At the TASK level, an oxygen vacancy close to the Si(001)–SiO$_2$ interface in structural model 2 (distance from interface 1 into the amorphous SiO$_2$: 5.2 Å) (remark: one site in one model; a metastable level in HSE06; the same calculation in HSE06 missed its lab check) shows a thermodynamic charge-state transition energy (+2/+1) from the top of the silicon valence band of 0.07 eV.